Calculated properties

DFT-HSE06 gives a defect pair of aluminum replacing gallium and calcium replacing gallium in wurtzite GaN (charge +1, spin 1, about C1 symmetry, nucleus: Ca with 4 N at 2.19 to 2.27 Å, part of the defect, 2.27 Å from the atom with the most spin) (remark: the isotropic part lacks core polarization) a Ca-43 hyperfine principal value with the smallest modulus of -11.3 MHz, a ⁴³Ca hyperfine tensor eigenvalue of intermediate absolute value of -17.7 MHz and a largest principal ⁴³Ca hyperfine interaction constant by absolute value of -22.7 MHz.